Calculations on TiY₂BaO₆ in P4₂/n with r2SCAN yield a V/N of 13.6 A^3/atom.

Calculations on CaB₂TeO₆ in P-31c with r2SCAN yield a ΔH_f of -2.26 eV per atom.

With r2SCAN, we obtain for Zn₂BaS₃ in Pmn2₁ a ΔH_f of -1.33 eV per atom.

Calculations on Al₆In₅SmO₁₈ in Pmc2₁ with HSE06 yield a V/N of 9.9 A^3/atom.

Calculations on HfIn₂O₅ in Cmcm with r2SCAN yield a ρ of 7.09 g/cm³, a decomposition energy (negative if stable) of 75 meV atom⁻¹ and an E_coh per atom of 5.68 eV per atom.

Calculations on the (101) surface of CO2 in P42/mnm with r2SCAN yield a specific surface energy of 0.05 J/m2.

With r2SCAN, we obtain for Ni₂La₅SrN₆(111) surface in P4/mmm a WF of 2.01 eV.

Calculations on Sr5As2S2 in Pnma with r2SCAN yield a magnetic moment of 0.00 μ_B/atom.

Calculations on theta-alumina with r2SCAN yield a bulk modulus B_0 of 205 GPa. Experiment gives Al2O3 (phase not stated) a bulk modulus of 250 GPa.

With HSE06 fit to orders, we obtain for Sr2IrO5 in P21/c (transition: Néel) a θ_CW (HSE06, fit to magnetic configurations) of -63 K.

With r2SCAN, we obtain for B1 yttrium nitride a ρ of 5.83 g/cm³, a decomposition energy (negative if stable) of -334 meV atom⁻¹ and an E_coh per atom of 6.41 eV per atom. When it is measured, the density is 5.89 g/cm³ (X-ray density) and the cohesive energy is 1197 kJ/mol (heats of formation).

With r2SCAN, we obtain for AlZnN in P6₃mc a V/N of 13.9 A^3/atom.

With r²SCAN+U, we obtain for InCuBaF₇ in C2/c a ΔH_f of -2.98 eV per atom.

Calculations on Zr2Mn3Be14 in R-3m with r2SCAN yield a calculated VBM–CBM gap of 0.00 eV.

Calculations on YIrW3O12 in R-3 with HSE06 yield a calculated E_g^dir of 3.77 eV and a calculated band-gap energy (incl. SOC) of 3.39 eV.

With r²SCAN+U, we obtain for V₂DyO₄ in I4₁md a ΔH_f of -2.87 eV per atom.